Calculated properties

[MS-PBEl] TiTaC2 [P-3m1, trigonal], (10-10) surface plane, 8.9 Å thick film: work function φ = 3.99 eV
[r2SCAN] ZnVO3 [Pnma, orthorhombic], (001) surface plane, 7.5 Å thick film: work function φ = 4.98 eV